With hybrid DFT (HSE06), we obtain for a (110) film of MnPt2Al (about 12 Å thick) (remark: not the ground state) a work function of 4.67 eV.
With SOGGA, we obtain for the (10-10) hexagonal Ga1 Pd2 Sr1 surface in P6_3/mmc, no. 194 (7.5 Å slab) a work function of 3.30 eV.